First-principles data

1. ScNiGe (space group Pnma), r2SCAN structure, axes b < a < c: HSE06 + Boltzmann transport with a constant mean free path (remark: the same calculation in r2SCAN missed its lab check; so anisotropic that a polycrystal's value can lie far from the mean) apparent carrier concentration from the magnitude of the mean Hall coefficient at 295 K 2.33 ×10²² cm⁻³, Hall mobility at 295 K divided by the mean free path in nm 1.62 cm²/Vs